## Zr5AlSn2 (I4/mcm)
r2SCAN results
(ρλ)_max (worst transport axis): 33.7 ×10⁻¹⁶ Ω m²
degree of transport spin polarisation: 10 %